Calculated properties

Q: What does r2SCAN meta-GGA give for Cu4Al3 [C2/m]?
A: The lattice constant a is 8.490 Å, the lattice constant b is 2.740 Å, the lattice constant c is 7.722 Å, the density is 6.207 g/cm³, the mean distance to the nearest neighbour is 2.537 Å and the β of the conventional cell is 93.43 °.
In experiments on Cu4Al3 (ζ), the density is 5.6 g/cm³.

Task: estimate the DFT (PBEsol) result for Zn3PSb [Pmm2, no. 25].
Answer: volume 20.6 Å³/atom

Task: estimate the DFT (PBEsol) result for Cs2SnGeI6 [P4/m, no. 83] (-1% [100] uniaxial strain).
Answer: energy relative to the unstrained cell 0.256 meV/atom and uniaxial stress, positive in tension -0.182 GPa

Q: What does MACE-MPA-0 (machine-learned potential) give for SrBaNb2O6 [Fm-3m, no. 225]?
A: The longitudinal speed of sound in a polycrystal is 6.554 km/s, the transverse speed of sound in a polycrystal is 3.468 km/s and the elastic Debye temperature is 479.6 K.

Task: estimate the rev-vdW-DF2 result for a sheet of SnGeSe2.
Answer: electron affinity 4.12 eV

Task: estimate the revPBE result for a free-standing 2D crystal of CoBr2.
Answer: net moment 1.00 μB/atom

Q: What does revTPSS give for Li2TaAsO6 [R-3, no. 148] (in the unit cell of Li2TaNbO6)?
A: The mean electron mass is 0.57 m_e.

Q: What does DFT (PBEsol) give for InGaAlP3 [Cm]?
A: The hole mass (harmonic mean over directions) is 0.243 m_e.